DFT results

According to LDA, Pca2₁ HfO2 with 6.25% Nd on cation sites, compensated by vacancies on 1.56% of O sites ((001) film at 0% biaxial strain, one quasi-random Hf30Nd2O63 cell, single domain, axis 1 the long one and 3 along the polarization as counted from fluorite) (remark: not checked against measurements) has an elastic constant C11 of 396 GPa, an elastic constant C22 of 388 GPa, an elastic constant C33 of 378 GPa, an elastic constant C23 of 133 GPa, an elastic constant C13 of 130 GPa and an elastic constant C12 of 161 GPa.

At the LDA level, cation-codoped polar orthorhombic HfO2 containing Sr (3.12% of cation sites) and Nb (6.25% of cation sites) (stress-free, one quasi-random Hf29Nb2SrO64 cell, single domain, axis 1 the long one and 3 along the polarization as counted from fluorite) (remark: not checked against measurements) shows an elastic constant C11 of 410 GPa, an elastic constant C22 of 403 GPa, an elastic constant C33 of 382 GPa, an elastic constant C23 of 137 GPa, an elastic constant C13 of 130 GPa and an elastic constant C12 of 167 GPa.

At the r²SCAN level, Pca2₁ Hf0.5Zr0.5O2 with 6.25% Na on cation sites, compensated by vacancies on 4.69% of O sites (stress-free, one quasi-random Hf15Zr15Na2O61 cell, single domain, axis 1 the long one and 3 along the polarization as counted from fluorite) (remark: not checked against measurements) shows an elastic constant C11 of 286 GPa, an elastic constant C22 of 361 GPa, an elastic constant C33 of 378 GPa, an elastic constant C23 of 127 GPa, an elastic constant C13 of 101 GPa and an elastic constant C12 of 134 GPa.

According to GGA-PBEsol, polar orthorhombic (Pca21) HfO2 with Y on 6.25% of the cation sites and V on 6.25% of the cation sites (stress-free, one quasi-random Hf28Y2V2O64 cell, single domain, axis 1 the long one and 3 along the polarization as counted from fluorite) (remark: not checked against measurements) has an elastic constant C11 of 311 GPa, an elastic constant C22 of 356 GPa, an elastic constant C33 of 361 GPa, an elastic constant C23 of 118 GPa, an elastic constant C13 of 93 GPa and an elastic constant C12 of 115 GPa.

According to r2SCAN+rVV10, Pca2₁ ZrO2 with 12.5% Sc on cation sites, compensated by vacancies on 3.12% of O sites ((111) film at 0% biaxial strain, one quasi-random Zr28Sc4O62 cell, single domain, axis 1 the long one and 3 along the polarization as counted from fluorite) (remark: not checked against measurements; the polar phase is strongly distorted) has an elastic constant C11 of 305 GPa, an elastic constant C22 of 388 GPa, an elastic constant C33 of 398 GPa, an elastic constant C23 of 133 GPa, an elastic constant C13 of 98 GPa and an elastic constant C12 of 138 GPa.

At the LDA level, Pca2₁ Hf0.5Zr0.5O2 with 6.25% Al on cation sites and 3.12% Cl on anion sites (stress-free, one quasi-random Hf15Zr15Al2O62Cl2 cell, single domain, axis 1 the long one and 3 along the polarization as counted from fluorite) (remark: not checked against measurements) shows an elastic constant C11 of 346 GPa, an elastic constant C22 of 381 GPa, an elastic constant C33 of 372 GPa, an elastic constant C23 of 127 GPa, an elastic constant C13 of 101 GPa and an elastic constant C12 of 138 GPa.

According to r²SCAN, polar orthorhombic (Pca21) HfO2 with Sc on 12.5% of the cation sites and compensating vacancies on 3.12% of the O sites ((001) film at 0% biaxial strain, one quasi-random Hf28Sc4O62 cell, single domain, axis 1 the long one and 3 along the polarization as counted from fluorite) (remark: not checked against measurements) has an elastic constant C11 of 363 GPa, an elastic constant C22 of 395 GPa, an elastic constant C33 of 396 GPa, an elastic constant C23 of 129 GPa, an elastic constant C13 of 107 GPa and an elastic constant C12 of 140 GPa.

According to LDA, cation-codoped polar orthorhombic Hf0.5Zr0.5O2 containing Ba (3.12% of cation sites) and W (3.12% of cation sites) (stress-free, one quasi-random Hf15Zr15BaWO64 cell, single domain, axis 1 the long one and 3 along the polarization as counted from fluorite) (remark: not checked against measurements) has an elastic constant C11 of 365 GPa, an elastic constant C22 of 383 GPa, an elastic constant C33 of 347 GPa, an elastic constant C23 of 134 GPa, an elastic constant C13 of 115 GPa and an elastic constant C12 of 154 GPa.

According to r²SCAN, wurtzite ZnO containing 8.33 at.% cadmium relative to total cations ((0001) film at -3% biaxial strain, one quasi-random Zn44Cd4O48 cell, single domain) (remark: not checked against measurements) has an elastic constant C11 of 204 GPa, an elastic constant C12 of 134 GPa, an elastic constant C13 of 126 GPa, an elastic constant C33 of 270 GPa and an elastic constant C44 of 29 GPa.

According to LDA, wurtzite ZnS containing 25 at.% calcium relative to total cations (stress-free, one quasi-random Zn36Ca12S48 cell, single domain) (remark: not checked against measurements) has an elastic constant C11 of 82 GPa, an elastic constant C12 of 47 GPa, an elastic constant C13 of 37 GPa, an elastic constant C33 of 85 GPa and an elastic constant C44 of 20 GPa.